First-principles data

rev-vdW-DF2 predicts that ThTe2Br2 (C2/m, monoclinic) has a ρ of 6.29 g/cm^3, an energy relative to competing phases of 22 meV/atom and a N(EF) of 0.23 per eV per atom. r²SCAN predicts that ZnBe2N2 (P2/m) has a ρ of 4.51 g/cm^3, an energy relative to competing phases of 88 meV/atom and an E_coh of 4.46 eV atom⁻¹. r²SCAN gives CrBe3 (P6_3/mmc, hexagonal) a ρ of 3.60 g/cm^3, an energy relative to competing phases of 205 meV/atom, an E_coh of 3.72 eV atom⁻¹ and a N(EF) of 0.17 per eV per atom. r²SCAN predicts that Ca2CoH5 (I4mm) has a ρ of 2.79 g/cm^3, an energy relative to competing phases of 19 meV/atom and an E_coh of 3.13 eV atom⁻¹. r2SCAN+U predicts that CuNiCl3 (Cmc2_1, orthorhombic) has a ρ of 3.91 g/cm^3 and an energy relative to competing phases of 97 meV/atom. r2SCAN+rVV10 gives Cd3AsI3 (Pm, monoclinic) a ρ of 5.13 g/cm^3, an energy relative to competing phases of 15 meV/atom and an E_coh of 2.13 eV atom⁻¹. r²SCAN predicts that MgMnZn2 (Fm-3m) has a ρ of 5.67 g/cm^3, an E_coh of 2.06 eV atom⁻¹ and a N(EF) of 0.336 per eV per atom. r2SCAN+rVV10 predicts that BaTe (F-43m) has a ρ of 3.74 g/cm^3 and an E_coh of 4.09 eV atom⁻¹. Measurements on BaTe (Fm-3m) find a cohesive energy of 707 kJ/mol, or 3.66 eV per atom (heats of formation). Measurements on BaTe (phase not stated) find a density of 5.13 g/cm³ (cubic). GGA-PBEsol predicts that V2P (Pmmn, orthorhombic) has a ρ of 5.97 g/cm^3 and a N(EF) of 0.95 per eV per atom. r2SCAN+rVV10 gives NaLiTeO4 (P2/m, monoclinic) a ρ of 4.24 g/cm^3 and an E_coh of 3.99 eV atom⁻¹. r²SCAN predicts that Ni6BeSi2 (P-62m, hexagonal) (spin-paired calculation) has a ρ of 7.57 g/cm^3, an E_coh of 4.99 eV atom⁻¹ and a N(EF) of 0.65 per eV per atom. r2SCAN+U gives SrLaFeGeO6 (Cm, monoclinic) a ρ of 6.43 g/cm^3. r²SCAN gives Na3Si5B3O16 (P2_1, monoclinic) a ρ of 2.70 g/cm^3, an energy relative to competing phases of 23 meV/atom and an E_coh of 6.12 eV atom⁻¹. r²SCAN predicts that LiCa2Mg (Fm-3m, cubic) has a ρ of 1.45 g/cm^3, an energy relative to competing phases of 23 meV/atom, an E_coh of 1.90 eV atom⁻¹ and a N(EF) of 1.06 per eV per atom. r2SCAN+U predicts that Fe11O16 (C2) has a ρ of 4.82 g/cm^3 and an energy relative to competing phases of 62 meV/atom. HSE gives Fe2IrTcO8 (P2, monoclinic) a ρ of 7.06 g/cm^3.